r2SCAN meta-GGA predicts that an O atom (bonded to 2 In and 1 Ga; 2.56 Å from the defect) at an O vacancy with one H 4.4 Å away (charge +1; as H on metal; the missing O was bonded to 1 In and 2 Ga; the metals nearest to the vacant site are Ga at 2.1 Å, Ga at 2.5 Å, In at 2.7 Å, In at 3.1 Å and Ga at 3.2 Å) in amorphous indium gallium oxide with an atomic In:Ga ratio of 2:1 (remark: not checked against measurements; a learned potential made the glass; without the cell's charged background, about 0.2 eV higher per unit of positive charge; with the core hole its sign may differ) has an O 1s binding energy shift in the initial-state approximation, relative to the O mean in the pristine film of -0.07 eV and an O 1s binding energy shift without final-state effects, relative to the same atom in the absence of the defect of -0.08 eV. r2SCAN ΔSCF on r2SCAN+rVV10 geometries predicts that a surface Ir atom (bonded to O and 9 Ir, and to C of the adsorbate; 1.0 Å below the adsorbate-free surface's top heavy atom; one of 2 alike) beside intact adsorbed dicobalt hexacarbonyl tert-butylacetylene on Ir(111), with a quarter layer of O in fcc hollows (2×2) (coverage 0.98 per nm²) (remark: its lab check passed, but had no case like this; at best metastable, as a reacted form is lower) has a BE(Ir 4f7/2) relative to the Fermi edge with single-line experimental calibration of 60.91 eV, a binding energy offset of the iridium 4f7/2 photoemission peak from the substrate's own peak of 0.11 eV, an initial-state component of the Ir 4f7/2 binding energy shift with respect to the substrate line of -0.07 eV and a screening component of the substrate-referenced iridium 4f7/2 binding-energy shift of 0.18 eV. HSE06 hybrid DFT predicts that tin substituting for indium together with added fluorine near the amorphous HfO2/amorphous In2O3 interface (0.3 Å into the amorphous In2O3 from interface 1) (remark: one site in one model; not checked against measurements) has a binding energy of F relative to a free F atom (positive if bound), charge state +1 before and after binding of 2.05 eV. r2SCAN+rVV10 gives the reaction Ta-N + H2 → Ta-H + H-N of one molecule with one Ta-N bond in Ta3N5 in non-crystalline form (at one 2.2 Å bond picked for a low transition state and for a low product, with the attacked Ta bonded to 6 N, and the leaving N to 3 Ta at angles of 94° and 172° to the bond) (remark: barely checked against measurements; a learned potential made the glass; probably about 0.2 eV too low, to judge by coupled cluster on molecules; the search is unsure in glasses with a metal; the attacked bond doesn't fully break) a saddle-point energy (isolated molecule + pristine glass taken as zero) of 0.71 eV and an E_TS − E(lowest state of the molecule beside the bond) of 0.24 eV. HSE06 on r2SCAN geometries predicts that an O atom (bonded to 1 In and 2 Ga; 3.15 Å from the defect) at interstitial H (charge +1; as a hydroxyl; nearest metals Zn at 2.4 Å, Ga at 2.6 Å, In at 2.7 Å, Ga at 2.9 Å and Ga at 3.3 Å) in amorphous phase of In-Ga-Zn-O with 1:4:1 cation stoichiometry (remark: such values missed their lab check; a learned potential made the glass) has a ¹⁷O quadrupolar coupling constant C_Q of 5.43 MHz. rev-vdW-DF2 predicts that an ordered monolayer of the carboxylic acid C13H23F3O2 (R-COOH → RCOO* + ½ H2, R = 12,12,12-trifluorododecyl) on clean rhodium (111) surface (4.6 molecules per nm², 2 per cell) (remark: this kind of calculation missed its lab check; such changes were mostly too negative) has a work function change upon coating of 0.05 eV. PBE0-D3(BJ)//ωB97X-D3(BJ) predicts that the reactant-side complex (gas-phase ligand exchange, NbHCl4 + AlH3 → NbH2Cl3 + AlH2Cl) (singlet) (remark: not checked against measurements) has a H_rel (298 K, separated reactants as zero) of -111.4 kJ/mol. r2SCAN-D4/SMD//B3LYP-D4 gives acidic Si–N hydrolysis (cluster: SiF3-N(CH3)2, model for: SiCN, etchant: aq. H3O⁺) (3 further explicit waters, etchant at 1 mol/L, an alternative to the lowest path found, associative path) (remark: this method missed its lab check; ωB97M-V's Si-N barriers are far below those from measured etch rates) a maximum Gibbs energy rise from the reactants or any minimum to a later transition state at 25 °C of 56.8 kJ/mol. r2SCAN meta-GGA gives an O atom (bonded to 3 Ga; 3.59 Å from the defect) at interstitial H (charge +1; as a hydroxyl; nearest metals Ga at 2.3 Å, Ga at 2.5 Å, In at 2.5 Å, Ga at 2.6 Å and Ga at 3.0 Å) in amorphous indium gallium oxide with an atomic In:Ga ratio of 1:5 (remark: not checked against measurements; a learned potential made the glass; without the cell's charged background, about 0.2 eV higher per unit of positive charge; with the core hole its sign may differ) an O 1s binding energy shift in the initial-state approximation, relative to the O mean in the pristine film of -0.51 eV and an O 1s binding energy shift without final-state effects, relative to the same atom in the absence of the defect of 0.16 eV. ωB97M-V//ωB97X-D3(BJ) predicts that the gas-phase oxidative addition Ir(Me-amd)(CO)2 + N2H4 → Ir(Me-amd)(NH2)2(CO)2 (Me-amd: N,N'-dimethylacetamidinate) (remark: spin-contaminated) has a transmission coefficient κ (Eckart tunneling, highest TS, 100 °C) of 1.6, a transmission coefficient κ (Eckart tunneling, highest TS, 200 °C) of 1.3, a transmission coefficient κ (Eckart tunneling, highest TS, 300 °C) of 1.2 and a transmission coefficient κ (Eckart tunneling, highest TS, 400 °C) of 1.1. TASK predicts that V_O with added N near the a-HfO2/a-In3GaZn2O8 interface (0.5 Å into the amorphous In3GaZn2O8 from interface 1) (remark: one site in one model; a metastable level in HSE06; the glass itself may hold the carrier; the defect moves or rebonds away from this site; includes a wider rearrangement of the stack; the same calculation in HSE06 missed its lab check) has an ε(+3/+2) − E_VBM, a-In3GaZn2O8 of 1.53 eV. PBEsol ΔSCF on HSE06 geometries predicts that an N atom (bonded to 3 Si at 1.74 to 1.87 Å; 3.5 Å from the defect's centre; 3.7 Å into the amorphous Si3N4 from the interface at the Ga face (0001) of GaN) at an N vacancy (charge -1; 5.3 Å into the amorphous Si3N4 from the interface at the N face (000-1) of GaN) in a stack of Si3N4/GaN (polar faces) (remark: atoms' shifts narrowly missed their lab check; one small model of the interface; includes this model's interface dipole) has an E_B(N 1s) − ⟨E_B⟩(N 1s inside defect-free GaN) of -0.46 eV, an initial-state component of the N 1s binding-energy shift, referenced to the average peak position inside the pristine GaN of -1.03 eV and a screening contribution to the N 1s core-level shift, referenced to the average inside the GaN without the defect of 0.57 eV. one-shot HSE06 on r2SCAN+rVV10 orbitals and geometries predicts that a free-standing (100) film of 6 cation layers cut from cubic (fluorite, Fm-3m) CeO2 (in-plane lattice relaxed, with areas as cut, bare) (remark: not checked against measurements; the k-mesh can miss a band edge) has an ionisation potential averaged over the two faces of 8.05 eV. LDA on r2SCAN+rVV10 geometries gives a slab model of the orthorhombic Pca21 ZrO2 (010) surface (free-standing, 6 cation layers) (polar axis c, 2×1 cell, bare, doped with 1 La for Zr and 1 interstitial H per 54 Å² cell, dopants in the middle layers) (remark: not checked against measurements; the doped film is only metastable) a solution energy E_sol referenced to h-La2O3, H2O and m-ZrO2 of -0.706 eV per La and a magnitude of the dopant-induced change in the vacuum potential step across the slab of 0.52 eV. LAK gives WNi4 (I4/m) (remark: not checked against measurements) a specific Sharvin conductance, (001) plane of 0.755 ×10¹⁵ S/m², a specific Sharvin conductance, (100) plane of 0.524 ×10¹⁵ S/m², a specific Sharvin conductance, (110) plane of 0.525 ×10¹⁵ S/m², a specific Sharvin conductance, (101) plane of 0.696 ×10¹⁵ S/m², a specific Sharvin conductance, (111) plane of 0.670 ×10¹⁵ S/m² and a mean ballistic G/A, averaged over all planes of 0.606 ×10¹⁵ S/m². HISS predicts that the C_Al–V_O pair in α-Al2O3 (R-3c) (net spin 1 μB at charge +2 and 0 μB at charge +1) (remark: one charge is never the lowest (negative U)) has a mass-weighted displacement ΔQ between charge states +2 and +1 of 4.77 amu^½ Å and a maximum displacement of any atom between the q = +2 and q = +1 geometries of 1.05 angstrom. optB86b-vdW on r2SCAN geometries predicts that dissolved Al in TiSi2 (Cmcm) (rich limits set by the pure elements or spontaneous vacancies, ignoring other compounds) (remark: the same calculation in r2SCAN missed its lab check) has a Ti-rich equilibrium activation enthalpy of diffusion via V_Si, with its most stable site as the zero of energy of 0.71 eV and an activation energy for Si-vacancy-mediated diffusion at equilibrium under Si-rich conditions, referenced to the most stable site of 1.56 eV. rev-vdW-DF2 predicts that the reaction Zr(CH3O)(MeCp)2(CH3)* → Zr(CH3O)(MeCp)(CH3)* + (MeCp)* on Si-terminated ZrSi2(021) (axes c < a < b) (remark: the saddle is mainly another motion than the bond's breaking) has a d_TS(Zr-C), breaking bond of 2.53 angstrom, a transition-state imaginary-mode wavenumber with immobile slab atoms, sign dropped of 107 cm⁻¹, a q_ads(TS), net Bader charge of -0.41 e and a ZPE correction to the forward barrier of -0.07 eV. r2SCAN meta-GGA predicts that the point defect Y_Mo in MoSi2 (I4/mmm) has a net Bader charge of yttrium of 1.30 e, an Y magnetic moment of 0 Bohr magnetons, an Ω_rel of 14.7 Å³, a closest Y-Si contact of 2.70 angstrom and a closest Y-Mo contact of 3.22 angstrom. HSE06 hybrid DFT predicts that Cl at the C position neighboring vanadium at the Si position in 4H-SiC (P63mc) (4H polytype, charge +2, spin 1, on the quasi-cubic site of C and the quasi-cubic site of Si, about C3v symmetry, nucleus: Cl with 3 Si at 2.29 Å and 1 V at 2.35 Å, part of the defect, 2.35 Å from the atom with the most spin) (remark: the isotropic part lacks core polarization; in a test radical the isotropic part was over 25% off the all-electron value) has a ³⁵Cl isotropic hyperfine coupling constant of -7.49 MHz and an anisotropic ³⁵Cl hyperfine parameter b (A∥ = a + 2b) of -0.62 MHz. TASK predicts that N on O's site with added H near the interface of amorphous SiO2 on amorphous InGaZnO4 (model 2) (6.4 Å into the amorphous InGaZnO4 from interface 1) (remark: one site in one model; the glass itself may hold the carrier; includes a wider rearrangement of the stack; an unsure charge correction; its depth differs with its charge; the same calculation in HSE06 missed its lab check) has an ε(+5/0) − E_VBM, a-InGaZnO4 of 0.65 eV. RPBE//rev-vdW-DF2 gives Cl* on Al-terminated D023-ZrAl3(110) (1.47 nm² cell) (remark: not checked against measurements) an average formation energy per adsorbate with respect to Cl2 gas, 9.5 adsorbates/nm² of -1.82 eV and an average formation energy per adsorbate with respect to Cl2 gas, 10.2 adsorbates/nm² of -1.76 eV. HSE06 hybrid DFT gives the point defect Fe_Al in B3 AlAs (in its lowest form at each charge) (remark: not checked against measurements) a (0/−) defect level above the top of the valence band of 0.81 eV, a pressure coefficient of the (0/-1) transition level relative to the valence band maximum of 15 meV/GPa and a d[E_C − ε(0/-1)]/dP of -37 meV/GPa. HISS predicts that Mg on Hf's site next to interstitial H in HfZrO4 (Pc) (net spin 1 μB at charge -2 and 0 μB at charge -3) (remark: one charge is never the lowest (negative U); the pair isn't bound at some charges; one vibration describes it poorly; from an extrapolated curve; such values missed their lab check) has a HR factor, q = -3, starting at the q = -2 geometry of 75.